When SiCl2OCH(CH3)2 adsorbed on Si/Ti-terminated Ti5Si3(0001) is calculated with r2SCAN+rVV10//rev-vdW-DF2 (remark: the same calculation in rev-vdW-DF2 missed its lab check; run without spin, with rev-vdW-DF2's change with spin added; the program warned about an electronic state), the formation energy relative to CH$_4$(g), H$_2$O(g), SiH$_4$(g), HCl(g) and H$_2$(g) is -3.29 eV.
When a Ta interstitial defect (Ta$_{\mathrm{i}}$) in C-type dysprosia (with the pure elements as reservoirs) is calculated with HSE (remark: a lower state may be missing; a hybrid suits this metal reservoir poorly; the guest's 4f shell is frozen; not checked against measurements), the defect formation energy of the +4 charge state for E$_F$ at the valence band edge is -8.27 eV, the defect formation energy of the +3 charge state for E$_F$ at the valence band edge is -5.25 eV, the defect formation energy of the +2 charge state for E$_F$ at the valence band edge is -2.11 eV, the defect formation energy of the +1 charge state for E$_F$ at the valence band edge is 2.10 eV, the defect formation energy of the 0 charge state for E$_F$ at the valence band edge is 6.69 eV and the defect formation energy of the -1 charge state for E$_F$ at the valence band edge is 11.78 eV.